Relaxed structures from a DFT study of these cases:
- tetrakis(dimethylamido)hafnium adsorbed on a full inhibitor layer of ethanol (bound by EtOH → C2H5O* + H*; 5.1 per nm²) on bare C54-TiSi2(001)
- the reaction [C2H5O]* + Hf(NMe2)4 → NMe2* + [C2H5O]Hf(NMe2)3 (Hf(NMe2)4 = tetrakis(dimethylamido)hafnium) at a full inhibitor layer of ethanol (bound by EtOH → C2H5O* + H*; 5.1 per nm²) on bare C54-TiSi2(001)
- the reaction Hf(NMe2)4 → Hf(NMe2)3* + NMe2* (Hf(NMe2)4 = tetrakis(dimethylamido)hafnium) at a full inhibitor layer of ethanol (bound by EtOH → C2H5O* + H*; 5.1 per nm²) on bare C54-TiSi2(001)
- tetrakis(dimethylamido)hafnium adsorbed on a full inhibitor layer of ethanol (bound by EtOH → C2H5O* + H*; 5.1 per nm²), less one molecule per cell, on bare C54-TiSi2(001)
- the reaction Hf(NMe2)4 → Hf(NMe2)3* + NMe2* (Hf(NMe2)4 = tetrakis(dimethylamido)hafnium) at a full inhibitor layer of ethanol (bound by EtOH → C2H5O* + H*; 5.1 per nm²), less one molecule per cell, on bare C54-TiSi2(001)
- the reaction Hf(NMe2)4 → C8H23HfN4* + H* (by C-H scission; Hf(NMe2)4 = tetrakis(dimethylamido)hafnium) at a full inhibitor layer of ethanol (bound by EtOH → C2H5O* + H*; 5.1 per nm²), less one molecule per cell, on bare C54-TiSi2(001)
- the reaction [C2H5O]* + Hf(NMe2)4 → NMe2* + [C2H5O]Hf(NMe2)3 (Hf(NMe2)4 = tetrakis(dimethylamido)hafnium) at a full inhibitor layer of ethanol (bound by EtOH → C2H5O* + H*; 5.1 per nm²), less one molecule per cell, on bare C54-TiSi2(001)

They can include metastable forms and reference structures, such as a clean host or a free molecule. Learned potentials proposed many of the starting structures, and made any amorphous part.

A slab (C22H66HfN4O7Si64Ti32), relaxed in r2SCAN+rVV10 with the first 48 atoms held:
196
Lattice="12.5473 0 0 -1.763 12.492 0 0 0 30" pbc="T T F"
Si 4.962 0.254 6
Ti 2.242 0.781 6
Si 12.07 1.307 6
Si 9.447 1.816 6
Ti 6.727 2.342 6
Si 4.008 2.869 6
Si 1.384 3.377 6
Ti 11.212 3.904 6
Si 8.493 4.43 6
Si 5.869 4.939 6
Ti 3.15 5.465 6
Si 0.43 5.992 6
Si 10.354 6.5 6
Ti 7.634 7.027 6
Si 4.915 7.553 6
Si 2.292 8.062 6
Ti -0.428 8.588 6
Si 9.4 9.115 6
Si 6.776 9.623 6
Ti 4.057 10.15 6
Si 1.338 10.676 6
Si -1.286 11.184 6
Ti 8.542 11.711 6
Si 5.822 12.238 6
Ti 0 0 8.127
Si 9.828 0.527 8.127
Si 7.204 1.035 8.127
Ti 4.485 1.562 8.127
Si 1.765 2.088 8.127
Si 11.689 2.596 8.127
Ti 8.97 3.123 8.127
Si 6.25 3.65 8.127
Si 3.627 4.158 8.127
Ti 0.907 4.684 8.127
Si 10.735 5.211 8.127
Si 8.112 5.719 8.127
Ti 5.392 6.246 8.127
Si 2.673 6.773 8.127
Si 0.049 7.281 8.127
Ti 9.877 7.808 8.127
Si 7.158 8.334 8.127
Si 4.534 8.842 8.127
Ti 1.815 9.369 8.127
Si -0.905 9.896 8.127
Si 9.019 10.404 8.127
Ti 6.299 10.931 8.127
Si 3.58 11.457 8.127
Si 0.956 11.965 8.127
Ti 4.528 12.483 10.241
Si 3.595 0.512 10.303
Si 0.923 1.061 10.297
Ti 10.765 1.56 10.292
Si 8.025 2.05 10.282
Si 5.388 2.592 10.314
Ti 2.687 3.123 10.274
Si -0.04 3.663 10.295
Si 9.928 4.172 10.252
Si 4.493 5.169 10.268
Si 1.809 5.729 10.264
Ti 11.649 6.287 10.287
Si 8.936 6.75 10.263
Si 6.298 7.281 10.271
Ti 3.607 7.799 10.279
Si 0.9 8.318 10.252
Si 10.808 8.864 10.28
Ti 8.105 9.353 10.252
Si 5.409 9.874 10.283
Si 2.732 10.42 10.273
Si 9.855 11.44 10.256
Si 7.231 11.966 10.257
Ti 7.197 4.632 10.364
Ti 0.025 10.962 10.36
Si 11.348 0.156 12.3
Si 6.024 1.334 12.345
Si 2.948 1.723 12.328
Si -0.415 4.947 12.3
Si 6.702 6.121 12.329
Si 4.115 6.377 12.311
Si 8.633 7.973 12.316
Si 3.097 9.21 12.32
Si 0.449 9.44 12.316
Si 7.606 10.741 12.302
Si 5.035 11.122 12.313
Si 10.229 2.921 12.369
Si 2.21 4.444 12.369
Si 11.214 7.59 12.532
Ti 8.599 0.727 12.61
Si 7.707 3.263 12.57
Ti 4.874 3.911 12.617
Ti 9.428 5.456 12.574
Ti 1.443 7.002 12.6
Ti 5.85 8.598 12.606
Ti 10.272 10.106 12.588
Ti 2.377 11.687 12.623
Si -0.445 12.303 12.605
Ti 0.352 2.372 12.686
H 5.242 0.682 13.503
H 3.792 2.345 13.456
H 11.115 2.59 13.595
H 1.745 3.638 13.607
H 7.521 3.584 14.027
H 11.314 7.218 13.99
H -0.361 11.942 14.062
O 8.683 0.843 14.432
O 4.939 4.103 14.446
O 9.395 5.45 14.376
O 1.445 6.845 14.421
O 5.714 8.712 14.423
O 10.285 10.092 14.402
O 2.164 11.472 14.437
N 0.485 2.04 14.761
H 11.054 1.359 15.086
H 2.514 2.577 15.123
H 5.681 5.894 15.114
H 4.449 10.129 15.177
H 0.2 5.488 15.302
H 2.08 9.621 15.296
H 0.574 10.539 15.324
H 9.302 7.897 15.398
C 1.668 10.632 15.431
H 8.333 11.576 15.397
H 6.28 1.439 15.544
C 5.122 5.019 15.48
C 5.128 9.337 15.527
C 11.952 1.704 15.6
C 1.574 2.334 15.621
C 0.976 6.226 15.573
H 7.735 7.123 15.65
C 8.433 1.376 15.695
H 8.545 2.471 15.653
C 9.427 5.78 15.721
C 10.17 10.489 15.721
H 4.137 5.393 15.803
H 3.611 7.829 15.78
H 8.113 9.908 15.919
H 10.817 11.369 15.877
H 1.802 5.669 16.046
C 8.779 7.129 15.972
H -0.362 7.839 16.049
H 10.477 5.8 16.057
H 5.914 9.824 16.121
C 8.723 10.802 16.061
C 7.048 0.999 16.185
H 11.602 2.589 16.221
H 5.169 12.406 16.166
H 12.211 0.858 16.311
H 1.814 1.463 16.299
H 1.352 3.244 16.261
H 6.836 4.035 16.326
H 8.913 4.993 16.295
H 9.191 0.994 16.401
C 4.371 8.336 16.382
H 10.556 9.695 16.381
C 0.409 7.247 16.547
C 5.854 4.386 16.65
H 5.052 7.584 16.787
C 2.014 11.17 16.808
H 1.194 7.921 16.896
H 3.093 11.309 16.904
H 5.303 3.525 17.033
H 8.822 7.387 17.035
H 1.533 12.138 16.974
H 8.615 11.132 17.1
H 6.893 1.356 17.208
H 3.878 8.845 17.215
H -0.037 6.746 17.412
H 5.988 5.11 17.459
H 1.684 10.476 17.587
H 10.9 4.119 17.837
H 3.109 3.004 17.877
H 9.424 3.146 17.887
H 2.99 4.767 17.93
Hf 0.381 2.166 18.078
H 10.483 11.854 18.166
H -0.483 11.077 18.291
C 10.311 3.437 18.465
C 2.779 3.848 18.494
N 1.37 3.735 18.837
C -1.166 11.776 18.788
N 11.095 2.28 18.868
N 1.209 0.587 18.989
H 9.451 0.993 19.175
H 1.113 5.79 19.247
H 9.976 4.015 19.338
H 3.409 3.853 19.395
H 1.372 12.352 19.461
C 10.335 1.375 19.704
C 0.935 4.808 19.705
H -1.472 11.333 19.746
C 2.356 0.514 19.873
H -0.129 4.715 19.924
H 10.949 0.528 20.008
H 2.782 1.504 20.03
H 9.982 1.882 20.612
H 1.481 4.786 20.659
H 2.067 0.109 20.853

A slab (C22H66HfN4O7Si64Ti32), relaxed in r2SCAN+rVV10 with the first 48 atoms held:
196
Lattice="12.5473 0 0 -1.763 12.492 0 0 0 30" pbc="T T F"
Si 4.962 0.254 6
Ti 2.242 0.781 6
Si 12.07 1.307 6
Si 9.447 1.816 6
Ti 6.727 2.342 6
Si 4.008 2.869 6
Si 1.384 3.377 6
Ti 11.212 3.904 6
Si 8.493 4.43 6
Si 5.869 4.939 6
Ti 3.15 5.465 6
Si 0.43 5.992 6
Si 10.354 6.5 6
Ti 7.634 7.027 6
Si 4.915 7.553 6
Si 2.292 8.062 6
Ti -0.428 8.588 6
Si 9.4 9.115 6
Si 6.776 9.623 6
Ti 4.057 10.15 6
Si 1.338 10.676 6
Si -1.286 11.184 6
Ti 8.542 11.711 6
Si 5.822 12.238 6
Ti 0 0 8.127
Si 9.828 0.527 8.127
Si 7.204 1.035 8.127
Ti 4.485 1.562 8.127
Si 1.765 2.088 8.127
Si 11.689 2.596 8.127
Ti 8.97 3.123 8.127
Si 6.25 3.65 8.127
Si 3.627 4.158 8.127
Ti 0.907 4.684 8.127
Si 10.735 5.211 8.127
Si 8.112 5.719 8.127
Ti 5.392 6.246 8.127
Si 2.673 6.773 8.127
Si 0.049 7.281 8.127
Ti 9.877 7.808 8.127
Si 7.158 8.334 8.127
Si 4.534 8.842 8.127
Ti 1.815 9.369 8.127
Si -0.905 9.896 8.127
Si 9.019 10.404 8.127
Ti 6.299 10.931 8.127
Si 3.58 11.457 8.127
Si 0.956 11.965 8.127
Si 4.499 5.186 10.249
Si 0.905 8.315 10.242
Si 9.857 11.424 10.246
Ti 4.52 12.484 10.239
Si 3.57 0.535 10.33
Si 0.917 1.052 10.283
Ti 10.752 1.551 10.273
Si 8.031 2.052 10.26
Si 5.389 2.598 10.313
Si -0.044 3.65 10.277
Si 9.927 4.175 10.255
Ti 7.207 4.633 10.347
Si 1.829 5.707 10.294
Ti -0.878 6.264 10.318
Si 8.945 6.737 10.261
Si 6.302 7.295 10.272
Ti 3.606 7.811 10.269
Si 10.801 8.861 10.29
Ti 8.111 9.344 10.255
Si 5.407 9.878 10.273
Si 2.726 10.428 10.262
Ti 0.025 10.954 10.314
Si 7.228 11.96 10.254
Ti 2.684 3.129 10.379
Si 11.274 0.144 12.279
Si 6.02 1.363 12.32
Si -0.33 4.873 12.313
Si 6.697 6.111 12.309
Si 4.073 6.365 12.283
Si 8.642 7.95 12.314
Si 3.093 9.227 12.307
Si 0.428 9.464 12.28
Si 7.584 10.724 12.293
Si 5.017 11.109 12.318
Si 10.246 2.908 12.363
Si 2.877 1.69 12.45
Si 7.747 3.261 12.534
Si 11.214 7.581 12.547
Si -0.475 12.256 12.506
Ti 8.579 0.712 12.584
Ti 0.253 2.268 12.607
Ti 5.014 3.975 12.58
Si 2.238 4.482 12.562
Ti 9.439 5.438 12.592
Ti 1.44 7.052 12.578
Ti 5.841 8.586 12.605
Ti 10.269 10.106 12.608
Ti 2.347 11.679 12.597
H 5.157 0.758 13.44
H 11.076 2.407 13.611
H 3.418 2.035 13.802
H -0.556 11.635 13.888
H 7.533 3.557 13.987
H 2.376 4.234 14.04
H 11.367 7.236 14.011
O 8.794 0.696 14.385
O 5.018 3.875 14.386
O 9.382 5.343 14.409
O 1.643 7.028 14.379
O 5.866 8.391 14.434
O 10.046 9.983 14.423
O 2.088 11.526 14.412
N 0.645 2.323 14.658
H 1.978 0.703 14.984
H 11.947 4.009 14.993
H 1.569 9.647 15.035
H 5.523 6.538 15.235
H 9.459 8.209 15.238
H 7.198 7.09 15.278
H 8.262 9.51 15.306
H 8.471 12.039 15.259
C 6.156 7.421 15.406
C 9.336 9.289 15.406
C 1.742 10.654 15.442
C 9.344 0.134 15.535
C 1.35 1.439 15.485
C -0.038 3.23 15.514
H 4.863 1.434 15.566
C 2.31 7.034 15.594
H 3.035 7.862 15.605
H 6.237 10.945 15.572
C 4.713 3.59 15.701
H 9.411 3.797 15.739
H 7.933 4.758 15.718
C 9.03 4.827 15.651
H 2.888 6.1 15.695
H 3.613 3.581 15.807
H 0.786 10.981 15.883
H 6.379 2.247 15.971
H 3.779 10.3 16.024
H 0.642 0.807 16.125
C 5.299 2.256 16.139
H 9.683 0.944 16.202
H 2.07 1.986 16.18
H 11.753 2.693 16.156
H 0.681 3.776 16.186
C 6.563 11.748 16.238
H 5.089 4.402 16.347
C 2.842 10.618 16.488
H 5.685 12.333 16.524
H 0.702 8.066 16.589
H 10.652 5.776 16.731
H 9.152 6.705 16.703
C 1.322 7.18 16.74
C 9.562 5.698 16.778
H 0.66 6.311 16.786
C 5.951 7.952 16.813
C 9.824 9.669 16.791
H 10.889 9.444 16.891
H 2.998 11.611 16.918
H 4.916 8.266 16.963
H 6.597 8.811 17.003
H 9.676 10.74 16.96
H 6.994 11.296 17.137
H 5.108 2.082 17.204
H 2.598 9.918 17.293
H 6.186 7.171 17.543
H 9.277 9.121 17.563
H 9.272 5.287 17.749
H 1.845 7.278 17.695
H -0.99 11.707 17.8
H 9.569 2.39 17.918
Hf 0.701 2.09 17.999
H 3.161 3.434 17.994
H 10.839 3.612 18.038
H 2.689 5.133 18.05
H 0.702 11.297 18.087
C 10.415 2.732 18.531
C -0.17 11.801 18.519
C 2.649 4.188 18.604
N 11.414 1.692 18.703
H 10.04 0.095 18.784
N 1.882 0.703 18.817
N 1.282 3.783 18.894
H 3.917 0.394 19.278
H 0.54 5.717 19.31
C 10.867 0.525 19.364
H -0.463 11.252 19.425
H 10.019 3.065 19.501
H 3.233 4.307 19.527
H 9.867 12.25 19.492
C 3.01 0.828 19.718
C 0.603 4.719 19.764
H 3.203 1.875 19.952
H -0.408 4.376 19.981
H 10.475 0.784 20.357
H 2.816 0.3 20.662
H 1.137 4.823 20.718

A slab (C14H42O7Si64Ti32), relaxed in r2SCAN+rVV10 with the first 48 atoms held:
159
Lattice="12.5473 0 0 -1.763 12.492 0 0 0 25" pbc="T T F"
Si 4.962 0.254 6
Ti 2.242 0.781 6
Si 12.07 1.307 6
Si 9.447 1.816 6
Ti 6.727 2.342 6
Si 4.008 2.869 6
Si 1.384 3.377 6
Ti 11.212 3.904 6
Si 8.493 4.43 6
Si 5.869 4.939 6
Ti 3.15 5.465 6
Si 0.43 5.992 6
Si 10.354 6.5 6
Ti 7.634 7.027 6
Si 4.915 7.553 6
Si 2.292 8.062 6
Ti -0.428 8.588 6
Si 9.4 9.115 6
Si 6.776 9.623 6
Ti 4.057 10.15 6
Si 1.338 10.676 6
Si -1.286 11.184 6
Ti 8.542 11.711 6
Si 5.822 12.238 6
Ti 0 0 8.127
Si 9.828 0.527 8.127
Si 7.204 1.035 8.127
Ti 4.485 1.562 8.127
Si 1.765 2.088 8.127
Si 11.689 2.596 8.127
Ti 8.97 3.123 8.127
Si 6.25 3.65 8.127
Si 3.627 4.158 8.127
Ti 0.907 4.684 8.127
Si 10.735 5.211 8.127
Si 8.112 5.719 8.127
Ti 5.392 6.246 8.127
Si 2.673 6.773 8.127
Si 0.049 7.281 8.127
Ti 9.877 7.808 8.127
Si 7.158 8.334 8.127
Si 4.534 8.842 8.127
Ti 1.815 9.369 8.127
Si -0.905 9.896 8.127
Si 9.019 10.404 8.127
Ti 6.299 10.931 8.127
Si 3.58 11.457 8.127
Si 0.956 11.965 8.127
Si -0.048 3.684 10.248
Si 0.898 8.323 10.25
Si 9.848 11.419 10.24
Ti 4.523 12.485 10.244
Si 3.573 0.533 10.339
Si 0.934 1.028 10.26
Ti 10.766 1.55 10.286
Si 8.046 2.06 10.268
Si 5.394 2.596 10.315
Si 9.91 4.168 10.256
Ti 7.21 4.634 10.343
Si 4.5 5.177 10.252
Si 1.832 5.712 10.298
Ti -0.885 6.273 10.306
Si 8.948 6.735 10.251
Si 6.3 7.288 10.278
Ti 3.604 7.807 10.279
Si 10.803 8.861 10.287
Ti 8.108 9.344 10.263
Si 5.407 9.88 10.275
Si 2.722 10.429 10.265
Ti 0.018 10.96 10.344
Si 7.226 11.967 10.253
Ti 2.682 3.125 10.377
Si 11.319 0.132 12.286
Si 6.031 1.38 12.319
Si -0.342 4.891 12.296
Si 6.698 6.099 12.312
Si 4.078 6.353 12.292
Si 8.643 7.931 12.309
Si 3.103 9.229 12.309
Si 0.442 9.463 12.304
Si 7.589 10.748 12.294
Si 5.033 11.11 12.326
Ti 0.282 2.313 12.385
Si 10.291 2.932 12.369
Si 2.856 1.679 12.484
Si 7.747 3.275 12.545
Si 11.221 7.58 12.542
Ti 8.605 0.737 12.588
Ti 5.006 3.971 12.588
Si 2.198 4.438 12.554
Ti 9.44 5.435 12.577
Ti 1.451 7.051 12.591
Ti 5.853 8.586 12.605
Ti 10.255 10.086 12.594
Ti 2.364 11.678 12.62
Si -0.49 12.301 12.628
H 5.112 0.81 13.414
H 11.334 2.405 13.586
H 3.288 1.99 13.885
H 7.552 3.582 14.001
H 2.214 4.08 14.026
H 11.399 7.211 13.994
H -0.454 11.839 14.06
O 8.81 0.733 14.369
O 4.965 3.823 14.369
O 9.437 5.321 14.374
O 1.73 6.994 14.375
O 5.944 8.367 14.413
O 10.111 9.948 14.384
O 2.173 11.459 14.405
H 3.313 6.035 15.232
H 1.443 9.707 15.158
H 5.7 6.526 15.268
H 7.352 7.145 15.255
H 9.438 8.273 15.329
C 6.303 7.436 15.406
H 9.885 3.658 15.465
C 2.569 6.808 15.48
C 1.786 10.694 15.508
C 9.223 0.314 15.637
H 5.011 1.391 15.582
C 9.468 4.665 15.606
C 9.792 9.286 15.573
H 6.426 10.915 15.557
H 8.466 12.371 15.551
C 4.843 3.54 15.728
H 3.118 7.743 15.66
H 6.558 2.232 15.773
H 3.773 3.51 15.982
H 8.435 4.539 15.962
H -0.739 8.678 15.99
H 3.801 10.101 15.972
H 0.931 11.185 15.989
C 5.51 2.223 16.082
H 8.963 9.82 16.058
H 11.298 5.615 16.229
C 6.48 11.796 16.201
H 9.295 1.194 16.291
H 5.295 4.365 16.299
H 5.483 12.235 16.262
H 1.264 5.456 16.527
C 11 9.22 16.486
C 2.939 10.538 16.48
C 10.29 5.448 16.612
C 1.779 6.402 16.706
H -1.197 10.224 16.728
H 9.834 6.421 16.804
C 6.11 7.994 16.801
H 3.234 11.506 16.887
H 1.034 7.16 16.955
H 5.068 8.271 16.972
H 6.728 8.88 16.953
H 5.462 2.058 17.162
H 6.785 11.483 17.203
H 2.651 9.886 17.309
H 10.75 8.703 17.415
H 6.394 7.243 17.543
H 10.356 4.903 17.556
H 2.448 6.277 17.561

A slab (C22H66HfN4O7Si64Ti32), relaxed in r2SCAN+rVV10 with the first 48 atoms held:
196
Lattice="12.5473 0 0 -1.763 12.492 0 0 0 30" pbc="T T F"
Si 4.962 0.254 6
Ti 2.242 0.781 6
Si 12.07 1.307 6
Si 9.447 1.816 6
Ti 6.727 2.342 6
Si 4.008 2.869 6
Si 1.384 3.377 6
Ti 11.212 3.904 6
Si 8.493 4.43 6
Si 5.869 4.939 6
Ti 3.15 5.465 6
Si 0.43 5.992 6
Si 10.354 6.5 6
Ti 7.634 7.027 6
Si 4.915 7.553 6
Si 2.292 8.062 6
Ti -0.428 8.588 6
Si 9.4 9.115 6
Si 6.776 9.623 6
Ti 4.057 10.15 6
Si 1.338 10.676 6
Si -1.286 11.184 6
Ti 8.542 11.711 6
Si 5.822 12.238 6
Ti 0 0 8.127
Si 9.828 0.527 8.127
Si 7.204 1.035 8.127
Ti 4.485 1.562 8.127
Si 1.765 2.088 8.127
Si 11.689 2.596 8.127
Ti 8.97 3.123 8.127
Si 6.25 3.65 8.127
Si 3.627 4.158 8.127
Ti 0.907 4.684 8.127
Si 10.735 5.211 8.127
Si 8.112 5.719 8.127
Ti 5.392 6.246 8.127
Si 2.673 6.773 8.127
Si 0.049 7.281 8.127
Ti 9.877 7.808 8.127
Si 7.158 8.334 8.127
Si 4.534 8.842 8.127
Ti 1.815 9.369 8.127
Si -0.905 9.896 8.127
Si 9.019 10.404 8.127
Ti 6.299 10.931 8.127
Si 3.58 11.457 8.127
Si 0.956 11.965 8.127
Si 0.933 1.054 10.233
Si -0.051 3.703 10.243
Si 8.959 6.732 10.244
Si 0.904 8.279 10.238
Si 3.601 0.502 10.318
Ti 10.745 1.595 10.257
Si 8.034 2.062 10.283
Si 5.377 2.601 10.313
Ti 2.674 3.124 10.287
Si 9.894 4.184 10.263
Si 4.484 5.155 10.271
Si 1.816 5.717 10.284
Ti 11.642 6.294 10.291
Si 6.305 7.267 10.276
Ti 3.61 7.794 10.294
Si 10.823 8.845 10.319
Ti 8.097 9.376 10.331
Si 5.401 9.881 10.301
Si 2.73 10.43 10.252
Ti 0.032 10.949 10.321
Si 9.845 11.444 10.267
Si 7.232 11.983 10.266
Ti 4.535 12.472 10.253
Ti 7.191 4.631 10.35
Si 11.221 0.245 12.267
Si 6.021 1.355 12.315
Si -0.418 4.928 12.272
Si 6.671 6.076 12.333
Si 4.106 6.353 12.305
Si 8.601 7.897 12.284
Si 3.11 9.259 12.3
Si 0.517 9.422 12.274
Si 2.925 1.715 12.369
Ti 0.349 2.33 12.381
Si 10.321 2.941 12.389
Si 2.095 4.371 12.416
Si 5.089 11.115 12.364
Si -0.607 12.303 12.433
Si 7.709 3.279 12.547
Ti 10.375 10.152 12.506
Si 7.672 10.763 12.483
Ti 8.599 0.767 12.616
Ti 4.827 3.907 12.646
Ti 9.429 5.466 12.585
Ti 1.434 6.988 12.605
Ti 5.811 8.544 12.594
Ti 2.351 11.712 12.615
Si 11.157 7.673 12.69
H 5.168 0.704 13.423
H 3.645 2.285 13.585
H 11.398 2.428 13.603
H 1.529 3.316 13.603
H -1.054 11.308 13.662
H 10.786 8.991 13.796
O 8.599 10.245 13.903
H 7.531 3.589 14.004
H 11.499 7.078 14.04
O 8.708 1.019 14.433
O 9.379 5.444 14.392
O 1.658 6.935 14.424
O 5.558 8.559 14.416
O 2.085 11.592 14.44
O 4.964 4.018 14.483
H 8.892 12.059 14.839
H 1.067 1.281 15.022
H 9.45 2.809 15.093
H 3.632 8.787 15.074
C 8.767 11 15.103
H 2.703 5.373 15.237
H -0.105 8.718 15.223
H 0.421 10.509 15.158
H 5.343 5.871 15.258
H 6.656 4.7 15.393
H 0.253 4.878 15.424
H 8.98 7.894 15.411
C 4.663 9.013 15.391
C 9.171 1.818 15.481
C 5.563 4.813 15.464
C 1.989 6.156 15.536
H 7.474 6.985 15.47
H 4.74 10.107 15.455
H 4.507 12.377 15.461
C -0.15 9.723 15.642
H 9.7 10.647 15.554
H 6.688 11.203 15.594
H 5.112 1.201 15.651
C 9.249 5.775 15.731
C 2.465 11.723 15.77
H 12.35 0.449 15.927
H 10.088 1.368 15.892
C 8.469 7.066 15.91
C 5.37 0.197 15.997
C 0.561 1.248 15.997
C 7.6 10.807 16.04
H 0.017 2.194 16.129
C 0.752 5.525 16.15
H 3.025 2.147 16.192
H 7.223 2.409 16.163
H 10.254 5.863 16.174
H 7.46 9.746 16.249
H 2.735 10.727 16.157
H 8.742 4.951 16.257
H 2.492 6.794 16.279
H 1.591 12.066 16.351
H 0.044 6.297 16.46
C 8.134 1.973 16.576
H 4.789 7.314 16.726
H 11.078 7.959 16.711
C 4.917 8.396 16.756
N -0.777 9.957 16.758
C 5.1 4.432 16.858
H 7.886 1.008 17.021
H 4.026 4.597 16.974
H 1.019 4.931 17.028
H 8.36 7.301 16.974
H 7.788 11.339 16.977
H 5.6 0.247 17.065
N 1.5 0.992 17.078
H 5.307 3.378 17.057
H 5.925 8.612 17.111
C 2.533 2 17.163
H 8.513 2.634 17.361
C 11.032 8.839 17.354
H 2.115 2.969 17.463
H 4.203 8.803 17.48
H 9.983 9.114 17.482
H 5.625 5.033 17.607
H 3.288 1.711 17.896
Hf -0.802 11.793 17.977
H 11.266 1.56 18.111
H 1.877 10.637 18.202
H -1.095 8.594 18.334
H 9.842 0.554 18.415
C 10.851 0.799 18.772
N 9.94 12.119 18.805
H 8.438 10.696 19.279
C 1.734 10.832 19.269
N 0.416 11.388 19.529
H 2.534 11.514 19.592
C 9.393 11.083 19.663
H 10.746 1.239 19.774
H 1.875 9.879 19.797
H 10.084 10.238 19.751
H 9.214 11.461 20.68
C 0.193 11.6 20.944
H -0.795 12.03 21.117
H 0.939 12.289 21.363
H 0.265 10.659 21.508
